Calculated properties

| compound | space group | case | method | remark | result |
|---|---|---|---|---|---|
| gaseous TaO2H | - | name: hydridodioxotantalum | PBE0-D3(BJ)//ωB97X-D3(BJ) | not checked against measurements | IP_vert 10.48 eV; adiabatic ionization energy (rearranged cation) 7.84 eV; vertical first electron affinity 2.11 eV; adiabatic electron affinity (AEA) 2.20 eV; anion vertical electron detachment energy (VEDE) 2.45 eV |
| model native oxide of W: a-WO3, 4.1 OH nm⁻² | - | reaction O-H* + Hf(NEtMe)4 → O-Hf(NEtMe)3* + HNEtMe (Hf(NEtMe)4 = tetrakis(ethylmethylamido)hafnium), 1.46 nm² cell | r2SCAN+rVV10 | one patch of a glass that a learned potential made | d(Hf–O) of the new bond in the product 2.07 Å |
| EtCp-covered IrAl(110) with Al/Ir termination | - | 1.02 nm² cell | rev-vdW-DF2 | a forced packing, past saturation | work function at a coverage of 4.9 per nm² 4.24 eV; average Bader charge per adsorbate at a coverage of 4.9 nm⁻² -0.29 e |
| amorphous HfO2 film surface with an areal OH density of 6.7/nm² | - | bis(ethylcyclopentadienyl)ruthenium adsorbed on a full inhibitor layer of bis(dimethylamino)dimethylsilane (bound by SiMe2(NMe2)2 + H* → SiC4H12N* + C2H7N; 1.7 per nm²), 1.19 nm² cell | HSE06-D3(BJ)//r2SCAN+rVV10 | not checked against measurements; one patch of a glass that a learned potential made | energy change on adsorption of the intact molecule (negative if bound) -0.90 eV |
| hcp Ru(0001) / 4 atomic planes of Mo2N (fcc metal with ordered N in half of its octahedral holes)(001) / hcp Ru(0001) junction | - | listed from the bottom up, matched at 17:6:17 surface cells, strained by up to 2.3%, each crystal's close-packed rows turned from the last one's by 4° then 4° | GGA-PBEsol | the same calculation in r2SCAN missed its lab check; an idealized interface | work of adhesion per unit area of the upper Ru to the Mo2N 3.73 J/m² |
| zinc-blende BP | - | Na interstitial | HSE06 hybrid DFT | a lower state may be missing; this method missed its lab check | upper limit of the stable charge-state range 1 e; lowest thermodynamically stable charge state 0.00 e |
| gas-phase reaction Al(NMe2)(OH)2 → Al(NMe2)(OH) + OH | - | - | CCSD(T)//PBE0-D3(BJ) | not checked against measurements | bond dissociation enthalpy at 298 K 538.0 kJ/mol |
| cubic Cu | Fm-3m | interstitial B atom at a coherent twin interface on the (111) plane | PBEsol on r2SCAN geometries | not checked against measurements | E_seg at the most favorable fault site, negative for attraction to the fault -0.072 eV |
| Ge | - | substitutional Zr atom, neutral, Zr relaxed off the site, 1e20 defects/cm³ | HSE06 (partly with r2SCAN force constants) + T-matrix and Boltzmann transport | the same calculation in r2SCAN missed its lab check; from a small supercell, whose images affect the defect strongly | lattice thermal conductivity at room temperature with defect scattering from the mass difference only 64.8 W/mK; κL (300 K, defect IFC perturbation only) 31.3 W/mK |
| gas-phase dissociative electron attachment e⁻ + Rh(thd)(CO)2 → Rh(CO)2⁻ + thd | - | thd: 2,2,6,6-tetramethyl-3,5-heptanedionato | ωB97M-V//ωB97X-D3(BJ) | not checked against measurements | thermochemical threshold at 0 K 2.40 eV |
| the gas-phase dissociative ionization e⁻ + B(CF3) → B⁺ + CF3 + 2 e⁻ | - | - | ωB97M-V//ωB97X-D3(BJ) | not checked against measurements | thermochemical threshold at 0 K 11.70 eV |
| gas-phase dissociative electron attachment e⁻ + VO(OMe)3 → V(OMe)3 + O⁻ | - | - | B2GP-PLYP-D3(BJ)//ωB97X-D3(BJ) | not checked against measurements | thermochemical threshold at 0 K 5.60 eV |
| aqueous cleavage of the In-O bond of In(OH)2(H2O)-OSn(OH)3 (a cluster model of an oxide of In, Ga, Zn or Sn, such as IGZO or ITO) by H2O2 (keeping its O-O bond) | - | 3 further explicit waters, etchant at 1 mol/L, a path on which the metal first binds the new group | r2SCAN-D4/SMD//B3LYP-D4 | this method missed its lab check; includes the metal's uptake of water; the metal may hold too few waters; forms with a further bridge, which can be much lower, were left out | Gibbs free energy of the product complex relative to the separated reactants at 25 °C -65.8 kJ/mol |
| the reaction RhH(CO)3* → RhH(CO)2* + CO* on Rh(111) | - | - | RPBE//rev-vdW-DF2 | this method puts whole depositions too far uphill | reaction energy for separately adsorbed reactants and products -0.19 eV |
| iPrOH adsorbed on Mo(110), with half a layer of O in threefold hollows (2×1) | - | coverage 0.89 per nm², intact | vdW-DF2 | - | min. d(O–Mo), adsorbate O to surface Mo 2.46 Å |
| amorphous InGaZnO4 (cooled at 270 K/ps) | - | O atom (bonded to 2 In and 1 Ga; 3.77 Å from the defect) at an O vacancy (charge 0; the missing O was bonded to 1 In and 2 Zn; nearest metals Zn at 1.7 Å, Zn at 1.7 Å, In at 2.5 Å, Ga at 3.6 Å and Zn at 3.6 Å) | r2SCAN meta-GGA | not checked against measurements; a learned potential made the glass; with the core hole its sign may differ | ΔEB(O 1s, initial state) with respect to the pristine-film O average -0.18 eV; O 1s BE shift (initial state only, same atom, defective minus pristine) 0.18 eV |
| gas-phase dissociation ZrF4(AsH3)⁺ (in loosely held pieces) → ZrF4 + AsH3⁺ | - | - | ωB97M-V//ωB97X-D3(BJ) | not checked against measurements | 0 K dissociation energy 0.45 eV |
| Al on W's site in amorphous W39Si23N38 | - | mean over sites | PBEsol on r2SCAN geometries | not checked against measurements; a learned potential made the glass; some hops don't start from their lowest state; sites were chosen for an easy hop of the host's atom | dopant–vacancy pair binding energy, adjacent W vacancy, positive if attractive -0.05 eV; barrier to jump into a neighbouring W vacancy 0.45 eV; vacancy-mechanism activation energy referenced to W self-diffusion, ΔEm − Eb with Eb positive for attraction -0.93 eV |
| amorphous multicomponent oxide with In, Ga and Zn cations in a mole ratio of 1:1:2 | - | Ga atom (bonded to 4 O; 3.69 Å from the defect) at an O vacancy (charge 0; the missing O was bonded to 2 Ga and 1 Zn; nearest metals Ga at 1.6 Å, Ga at 1.6 Å, Zn at 2.4 Å, Zn at 3.2 Å and Zn at 3.6 Å) | r2SCAN meta-GGA | not checked against measurements; a learned potential made the glass; with the core hole its sign may differ | ΔEB(Ga 1s, initial state) with respect to the pristine-film Ga average -0.09 eV; Ga 1s BE shift (initial state only, same atom, defective minus pristine) -0.01 eV |
| gas-phase DEA pathway of Rh(NH2)(OAc)2 with Rh(OAc)2⁻ as the ionic fragment and NH2 as the neutral fragment | - | - | r2SCAN-D4//ωB97X-D3(BJ) | not checked against measurements | thermochemical threshold at 0 K 0.58 eV |
| monoclinic Ga2O3 | - | P substitutional on O, charge 0, spin 1/2, on the O site with 3 Ga at a mean 1.91 Å, about Cs symmetry, nucleus: Ga with 5 O at 1.95 to 2.18 Å and 1 P at 2.27 Å, 2.27 Å from the atom with the most spin, mean of 2 alike | r2SCAN on HSE06 geometries | this charge is never the stable one | ⁶⁹Ga quadrupole coupling constant -30.8 MHz; spin-up minus spin-down electron count in the atom's Voronoi cell 0.015 electrons |
| Cu2O | Pn-3m | interstitial Li, in the lowest form on its migration path | DD-r2SCAN | not checked against measurements | lowest principal value of the elastic dipole tensor for q = +1, EF = E_VBM (positive = expansive) -5.9 eV; second-largest principal value of the elastic dipole tensor Pij at q = +1 with the Fermi level at the valence band edge (positive sign for expansion) -5.1 eV; highest principal component of the elastic dipole tensor, P_max (charge state +1, Fermi level at the valence band maximum, positive for expansion of the host) -3.4 eV |
| the aqueous cleavage of the Si-O bond of Si(CH3)2(CH2OC(O)(C(CH3)(=CH2)))-OCH2CH3 by OH⁻ | - | 3 further explicit waters, etchant at 1 mol/L, associative path | ωB97M-V/SMD//B3LYP-D4 | this method missed its lab check | activation free energy at 25 °C (largest rise from the reactants or any earlier minimum) 55.5 kJ/mol; decadic logarithm of the Eyring–Polanyi rate per bond in s⁻¹ at 25 °C with etchant at 1 mol dm⁻³ 3.1; decimal logarithm of the second-order Eyring rate coefficient per bond in dm³ mol⁻¹ s⁻¹ at 25 °C and infinite dilution 3.1 |
| amorphous In-Ga-Zn oxide (In:Ga:Zn = 5:1:6) | - | Zn atom (bonded to 4 O; 3.69 Å from the defect) at an O vacancy holding one H (charge -1; as H on metal; the missing O was bonded to 1 In, 1 Ga and 1 Zn; nearest metals Ga at 1.8 Å, Zn at 2.1 Å, In at 2.7 Å, In at 3.0 Å and Zn at 3.0 Å) | LAK on r2SCAN geometries | such values missed their lab check; a learned potential made the glass; it may ionize in a larger cell; metals trap two of the electrons, and in HSE06 such forms are almost never as stable as charge +1; includes a lasting rearrangement of the glass | electric quadrupole interaction constant C_Q(⁶⁷Zn) 38.2 MHz |